Calculated properties

At the LDA level, Cr2S3 (space group R-3) (+1.6% uniaxial strain along [0001]) shows a magnetic moment of 0.0 μB per atom. According to LDA, Ga3Al3As5Sb (space group P3m1) has a shear modulus (Hill average) of 40.55 GPa, a Young's modulus (Hill average) of 101.8 GPa, an elastic constant C11 of 130.0 GPa, an elastic constant C12 of 45.10 GPa, an elastic constant C13 of 33.63 GPa and an elastic constant C33 of 140.0 GPa. At the PBEsol level, HfWC2 (space group R-3m) shows a volume of 11 Å³ per atom. At the PET-OMat-S (machine-learned potential) level, CoNbAl6 (space group C2/m) (remark: without LO-TO splitting) shows a highest zone-center phonon of 370 cm⁻¹.